GGA-PBE predicts that 2H-germanium carbide (remark: without LO-TO splitting) has a highest optical phonon frequency at Γ of 734 cm^-1.